{"formula": "amorphous WO3 with 4.1 OH per nm² (a model of tungsten's native oxide)", "case": "reaction Ru(tmm)(CO)3 → Ru(tmm)(CO)2* + CO (Ru(tmm)(CO)3 = tricarbonyl(trimethylenemethane)ruthenium) at a full inhibitor layer of 3-hexyne (bound by hexyne + H* → C6H11*; 2.7 per nm²), 1.46 nm² cell", "xc": "optB88-vdW//r2SCAN+rVV10", "remark": "not checked against measurements; from a constrained structure, not a true saddle; one patch of a glass that a learned potential made", "transition-state level, with the zero of energy at the separated reactants [eV]": 1.35, "barrier height measured from the adsorbed state [eV]": 2.24, "increase in TS energy caused by the inhibitor, relative to the uninhibited surface, each at its best site [eV]": 0.61}
{"formula": "a-SiO₂ slab with 4.1 surface OH per nm²", "case": "reaction O-H* + Ru(EtCp)2 → O-Ru(EtCp)* + EtCpH (Ru(EtCp)2 = bis(ethylcyclopentadienyl)ruthenium) at a full inhibitor layer of benzoic acid (bound by PhCOOH + OH* → C7H5O2* + H2O; 3.4 per nm²), less one molecule per cell,, 1.45 nm² cell, gas at 10 Pa", "xc": "transition-state theory on r2SCAN+rVV10", "remark": "not checked against measurements; one patch of a glass that a learned potential made; the slab has a lower form; with estimated vibrations", "activation energy of the reaction from the adsorbed state, from the local Arrhenius slope at 250 °C [eV]": 3.66, "base-10 logarithm of the unimolecular rate constant from the adsorbed state in s⁻¹ at 250 °C": -24.2, "log10 of the rate constant of the reverse reaction in s⁻¹ at 250 °C": 7.0, "base-10 logarithm of the reactive sticking coefficient, 250 °C": -31.5}
{"formula": "bare Cu(111)", "case": "reaction Ru(EtCp)2 → C14H17Ru* + H* (by C-H scission; Ru(EtCp)2 = bis(ethylcyclopentadienyl)ruthenium) at a full inhibitor layer of (dimethylamino)dimethyl(octyl)silane (bound by SiMe2(nOct)(NMe2) → SiC12H28N* + ½ H2; 1.3 per nm²), 1.48 nm² cell", "xc": "r2SCAN+rVV10", "remark": "not checked against measurements; the inhibitors move aside, over an unknown barrier", "reaction energy with the products still adsorbed, referenced to the separated reactants [eV]": -0.06}
{"formula": "clean W(110) surface", "case": "tris(tert-butoxy)(hydroxy)silane adsorbed on a full inhibitor layer of (dimethylamino)trimethylsilane (bound by SiMe3(NMe2) → SiC5H14N* + ½ H2; 2.0 per nm²), less one molecule per cell,, 1.48 nm² cell", "xc": "transition-state theory on optB88-vdW//r2SCAN+rVV10", "remark": "not checked against measurements; with estimated vibrations", "Arrhenius Ea for molecular desorption at 250 °C [eV]": 1.56, "common logarithm of k_des in s⁻¹ for the molecularly adsorbed species leaving intact at 150 °C": 1.1, "common logarithm of k_des in s⁻¹ for the molecularly adsorbed species leaving intact at 250 °C": 4.7, "common logarithm of k_des in s⁻¹ for the molecularly adsorbed species leaving intact at 350 °C": 7.0}
{"formula": "bare Si-Co-Si-terminated CoSi₂(111) surface", "case": "reaction [C6H5N]H* + Hf(NMe2)4 → [C6H5N]Hf(NMe2)3* + HNMe2 (Hf(NMe2)4 = tetrakis(dimethylamido)hafnium) at a full inhibitor layer of aniline (bound by aniline → C6H6N* + H*; 3.6 per nm²), 1.10 nm² cell", "xc": "r2SCAN+rVV10", "remark": "not checked against measurements; from a constrained structure, not a true saddle", "transition-state level, with the zero of energy at the separated reactants [eV]": 4.63, "barrier height measured from the adsorbed state [eV]": 5.39}
{"formula": "pristine NiSi(010) in the Pnma setting, where b is the smallest lattice parameter", "case": "bis(ethylcyclopentadienyl)ruthenium adsorbed on a full inhibitor layer of butanethiol (bound by BuSH → C4H9S* + H*; 4.4 per nm²), 1.13 nm² cell, gas at 10 Pa", "xc": "transition-state theory on rev-vdW-DF2//r2SCAN+rVV10", "remark": "not checked against measurements; the slab has a lower form; with estimated vibrations", "log10 of the equilibrium fractional coverage by the intact molecule at 250 °C, ignoring reactions": -8.4}
{"formula": "amorphous Ta2O5 with 4.7 OH per nm², carrying the product of O-H* + RuCpEt(CO)2 → O-Ru(C5H5)(CO)2* + C2H6", "case": "reaction Ru(C5H5)(CO)2* + H2 → RuH(CO)2* + CpH, 1.27 nm² cell, gas at 10 Pa", "xc": "transition-state theory on optB88-vdW//r2SCAN+rVV10", "remark": "not checked against measurements; a higher saddle may lie on the way; one patch of a glass that a learned potential made; other bonds change too; the slab has a lower form", "log₁₀ of the net reaction rate per surface site (s⁻¹) at 150 °C, side reactions ignored": -13.9, "log₁₀ of the net reaction rate per surface site (s⁻¹) at 250 °C, side reactions ignored": -10.8, "log₁₀ of the net reaction rate per surface site (s⁻¹) at 350 °C, side reactions ignored": -8.7, "log₁₀ of the net reaction rate per surface site (s⁻¹) at 450 °C, side reactions ignored": -7.2}
{"formula": "clean Ru(0001) surface", "case": "reaction [C2H2N3]H* + Ru(EtCp)2 → [C2H2N3]Ru(EtCp)* + EtCpH (Ru(EtCp)2 = bis(ethylcyclopentadienyl)ruthenium) at a full inhibitor layer of 1,2,4-triazole (bound by triazole → C2H3N3*; 3.8 per nm²), 1.57 nm² cell, gas at 10 Pa", "xc": "transition-state theory on optB88-vdW//r2SCAN+rVV10", "remark": "not checked against measurements; the product can fall back, so it assumes a further step that takes 1 s; with estimated vibrations", "log₁₀ of the net reaction rate per surface site (s⁻¹) at 250 °C, side reactions ignored": -20.9, "log₁₀ of the net reaction rate per surface site (s⁻¹) at 350 °C, side reactions ignored": -16.9}
{"formula": "a-HfO₂ slab with 6.7 surface OH per nm²", "case": "reaction HfCl4 → HfCl3* + Cl* at a full inhibitor layer of butanoic acid (bound by nPrCOOH + OH* → C4H7O2* + H2O; 5.0 per nm²), 1.19 nm² cell", "xc": "optB88-vdW//r2SCAN+rVV10", "remark": "not checked against measurements; in the adsorbed product the ligand only bridges to the surface; one patch of a glass that a learned potential made; other bonds change too; the inhibitors move aside, over an unknown barrier", "reaction energy with the products still adsorbed, referenced to the separated reactants [eV]": -0.52}
{"formula": "bare (100)-oriented Si substrate with p(2×2)-ordered buckled dimers vs. an a-HfO₂ substrate with 6.7 surface OH groups/nm²", "case": "initial uptake of B2H6 with no inhibitor, precursor at 10 Pa", "xc": "transition-state theory on optB88-vdW//r2SCAN+rVV10 (no better than guessing on published processes)", "remark": "r2SCAN+rVV10 missed its lab check on sticking probabilities; first steps on ideal surfaces, not a film's selectivity; one patch of a glass that a learned potential made; the limits are for a further step that takes 1 s or no time; this approach missed its lab check on selectivity; uptake on HfO2 may be too low; uptake on bare Si may be too low", "lower limit of the log10 uptake rate ratio (bare Si/HfO₂) at 400 °C": 1.7, "lower limit of the log10 uptake rate ratio (bare Si/HfO₂) at 500 °C": 0.0, "lower limit of the log10 uptake rate ratio (bare Si/HfO₂) at 600 °C": -1.3, "upper limit of log10 selectivity (ratio of uptake rates) for bare Si over HfO₂ at 400 °C": 4.3, "upper limit of log10 selectivity (ratio of uptake rates) for bare Si over HfO₂ at 500 °C": 3.9, "upper limit of log10 selectivity (ratio of uptake rates) for bare Si over HfO₂ at 600 °C": 3.5}
{"formula": "amorphous Si₃N₄, surface groups: 4.3 NH₂/nm² + 4.3 NH/nm²", "case": "reaction [C2H3O2]* + MoCp2H2 → H* + [C2H3O2]MoH(C5H5)2 (MoCp2H2 = bis(cyclopentadienyl)dihydridomolybdenum) at a full inhibitor layer of acetic acid (bound by AcOH + NH2* → C2H3O2* + NH3; 4.3 per nm²), 1.16 nm² cell", "xc": "optB88-vdW//r2SCAN+rVV10", "remark": "not checked against measurements; its edge-sharing tetrahedra may be unusually reactive; one patch of a glass that a learned potential made; the slab has a lower form", "transition-state level, with the zero of energy at the separated reactants [eV]": 2.12, "barrier height measured from the adsorbed state [eV]": 3.16, "reaction energy with the products still adsorbed, referenced to the separated reactants [eV]": 0.44, "reaction energy from the separated reactants to the separated products [eV]": 1.27}
{"formula": "Si0.5Ge0.5(100)-(2×1), with one H on each dimer atom", "case": "Si3H8 adsorbed, 1.22 nm² cell", "xc": "transition-state theory on ωB97M-V//r2SCAN+rVV10", "remark": "not checked against measurements; one random arrangement of the alloy", "common logarithm of k_des in s⁻¹ for the molecularly adsorbed species leaving intact at 150 °C": 10.7, "common logarithm of k_des in s⁻¹ for the molecularly adsorbed species leaving intact at 250 °C": 11.9, "common logarithm of k_des in s⁻¹ for the molecularly adsorbed species leaving intact at 350 °C": 12.7}